Computed values

* CuNiSn8 (C222): DFT-r2SCAN (remark: doubtful: the reference from which the result counts may be unsound) energy of mixing from CuSn4 and NiSn4 in the Ccce structure 0.788 meV/atom